crystal & case & method & remark & saddle-point energy with respect to the gaseous reactant [eV] \\
\hline
CH3CH2OH* → CH3CHOH* + H* on acac-precovered Ru(0001) (2.5 acac/nm²) & 1.59 nm² cell, acac: acetylacetonate & r2SCAN+rVV10//rev-vdW-DF2 & the same calculation in rev-vdW-DF2 missed its lab check on clean surfaces' barriers; any barrier to entering the layer is left out & -0.21 \\
Si2H6(ads) → SiH3SiH2(ads) + H(ads) on Mo(321) at a F precoverage of 10.8 nm⁻² & 1.11 nm² cell & optB88-vdW//rev-vdW-DF2 & the same calculation in rev-vdW-DF2 missed its lab check on clean surfaces' barriers; the saddle is mainly another motion than the bond's breaking & -0.85 \\
decomposition of SiHCl3* to SiHCl2* + Cl* over silicon-terminated tetragonal MoSi2(112) with preadsorbed oxygen (12.1 atoms/nm²) & 1.24 nm² cell & r2SCAN+rVV10//rev-vdW-DF2 & the same calculation in rev-vdW-DF2 missed its lab check on clean surfaces' barriers; the layer has a lower arrangement that the search missed; the surface itself rearranges; may include a further rebuilding of the surface; the barrier may be too low, as DFT didn't follow the whole path & 0.83 \\
reaction Rh(hfac)(CO)2* → Rh(CF3C(O)CC(CF3)O)(CO)2* + H* on Rh(211) precovered with 1.1 hfac per nm² & 1.78 nm² cell, hfac: hexafluoroacetylacetonate & RPBE//rev-vdW-DF2 & a lower path, on which other bonds change too, may exist & 2.48 \\